Compound, System, Theory, Remark, Force pulling the departing fragment back at t = 131.11 fs [eV/Å], Force pulling the departing fragment back at t = 172.74 fs [eV/Å], Force pulling the departing fragment back at t = 219.7 fs [eV/Å], Force pulling the departing fragment back at t = 269.36 fs [eV/Å]
reconstructed m-HfO₂(001) (initially bare) with 0.9 O→S substitutions per nm², "recoil ejection of Hf from the surface, kick along the outward normal to the Hf atom, which has 5 Hf-O and 1 Hf-S bonds to the surface and lies 0.88 Å below the highest atom, 1.06 nm² cell at 0 K, one trajectory after a recoil of 15.38 eV, the departing fragment being the kicked atoms with any ligands that hung on them, less any that have broken away", r²SCAN molecular dynamics, "may be off, as the trajectory didn't conserve energy well", 0.37, 0.48, 0.38, -0.87